Simulation summary

r2SCAN run on Sc4InN5 (space group Immm), (010) surface, 6.8 Å film finished: mean nearest-neighbour distance = 2.221 Å, slab thickness d between the centres of the outermost atoms = 4.602 Å, minimum nearest-neighbour distance = 2.184 Å
r2SCAN run on B2NiTa (space group Pnma, #62) finished: near-Fermi-level density of states (DOS, window half-width ≈ 0.4 eV) = 0.312 states/eV per atom
optB88-vdW run on hexagonal close-packed metallic rhodium(10-11), 8.3 Å slab (remark: doubtful: it includes the strain energy of another functional's geometry) finished: surface formation energy = 2.4 J/m2
WC run on Ca2OPbSr (space group P4/mmm, #123) (remark: doubtful) finished: Voigt–Reuss–Hill shear modulus = 45.66 GPa, VRH Young's modulus = 107.2 GPa, polycrystalline Poisson's ratio ν (Hill average) = 0.174, polycrystalline P-wave velocity = 4.611 km/s, polycrystalline transverse sound velocity = 2.895 km/s, ΘD (elastic) = 329.8 K
LDA run on Mo3Nb2(110) (space group C2/m, #12), 12.7 Å slab finished: near-Fermi-level density of states (DOS, window half-width ≈ 0.2 eV) = 0.808 states/eV per atom
PBE run on potassium iodide (KI), film, in (001) orientation,, ≈11 Å thick, K → Rb substitution at the outermost K sites finished: E_vac − E_CBM = 1.6 eV
PBEsol+D3(BJ) run on Na2BrCl (space group P4/mmm) finished: Voigt–Reuss–Hill shear modulus = 16.76 GPa, VRH Young's modulus = 42.43 GPa, energy relative to the composition-weighted average of NaCl and NaBr in their Fm-3m forms = 12.59 meV atom⁻¹, polycrystalline Poisson's ratio ν (Hill average) = 0.266, polycrystalline P-wave velocity = 4.234 km/s, polycrystalline transverse sound velocity = 2.391 km/s
PBE run on AuCSr2(001) (space group Cmcm, #63), 7.5 Å slab finished: work function Φ = 2.2 eV